First-principles data

an O vacancy with 2 N in place of 2 O beside it near the interface of amorphous La2O3 on amorphous SiO2, 1.8 Å into the amorphous La2O3 from interface 1 | HISS (remark: one site in one model; involves a charge at which two N have bonded as N2 or its anion; the defect moves or rebonds away from this site; includes a wider rearrangement of the stack; an unsure charge correction; the same calculation in HSE06 missed its lab check) | thermodynamic transition level ε(+6/+5) relative to the valence band maximum of amorphous La2O3: 2.51 eV | thermodynamic transition level ε(+5/+4) relative to the valence band maximum of amorphous La2O3: 3.03 eV | thermodynamic transition level ε(+4/+2) relative to the valence band maximum of amorphous La2O3: 3.25 eV | thermodynamic transition level ε(+2/0) relative to the valence band maximum of amorphous La2O3: 4.03 eV